DFT results

Calculations on substitutional Bi on the Si site at the (4,4) quadruple Shockley stacking fault on the (0001) plane in silicon carbide (SiC) in P6₃mc (4H polytype, Zhdanov notation read toward the Si face, charge state +1, relative to its bulk h site on the lower-energy side of the polar fault) with HSE06 on r2SCAN geometries (VASP) (remark: not checked against measurements; uncertain by about 0.01 eV from the potential step across the fault) yield a site energy (0.9 Å from the fault's middle towards the anion face, in hexagonal stacking) of 0.127 eV and a site energy (1.6 Å from the fault's middle towards the cation face, in cubic stacking) of 0.196 eV. Calculations on H interstitial at the (111) ISF in silicon (Si) in Fd-3m (defect charge +1, most favorable bulk site taken as zero) with r2SCAN (VASP) (remark: not checked against measurements) yield a site energy (0.0 Å from the fault's middle, beside 2 Si) of 0.000 eV, a site energy (1.6 Å from the fault's middle, beside 2 Si) of -0.036 eV, a site energy (1.9 Å from the fault's middle, beside 1 Si) of 0.850 eV, a site energy (3.1 Å from the fault's middle, beside 2 Si) of 0.000 eV, a site energy (4.7 Å from the fault's middle, beside 2 Si) of 0.010 eV and a site energy (12.6 Å from the fault's middle, beside 2 Si) of 0.008 eV.